When CH₃C(CH₂)(CH₃)N* on Mo(321) is calculated with r2SCAN+rVV10//rev-vdW-DF2 (remark: the same calculation in rev-vdW-DF2 missed its lab check), the formation energy (against CH4(g), NH3(g) and H2(g)) is 1.11 eV.